According to r²SCAN+rVV10, nickel at the coincidence interface joining Rh(111) to a graphene bilayer (one solute atom per 0.81 nm², matched at 13:16 surface cells, rotated by 13.9°, graphene strained by -1.6% and -1.6%) (remark: not checked against measurements; an idealized interface, with no sites tried inside the graphene) has a minimum segregation energy over all sites, relative to a substitutional site in bulk Rh (negative if bound) of -0.23 eV.